Calculated properties

| compound | symmetry | method | remark | electron band mass [m0] |
|---|---|---|---|---|
| TiSiC₂ | No. 186 | GLLB-SC | - | 0.48 |
| In2SiGeS6 | Cm | optB86b-vdW | - | 0.41 |
| LiTlS | No. 156 | PBEsol | - | 0.45 |
| CuAlSeTe | No. 9 | SG4 | - | 0.11 |
| Ba₄BiTe₂I | No. 139 | LDA | - | 0.28 |
| ordered SeIBr₀.₇₅Cl₀.₂₅ | No. 1 | LDA | doubtful | 0.81 |
| Rb₂SnMg₂Te₄ | No. 12 | HSE06 | doubtful | 0.40 |
| ZrPd2O6 | P-31m | HLE17 | - | 0.83 |
| CaRuCdH₆ | No. 8 | r²SCAN | doubtful | 0.76 |
| ordered Mg₀.₈Zn₀.₂S | No. 166 | TASK | - | 0.45 |
| PN₂Cl₅ | No. 1 | r²SCAN+D3(BJ) | doubtful | 2.98 |
| Mg₂Sb₂Se₃SI₂ | No. 8 | PBEsol | - | 0.29 |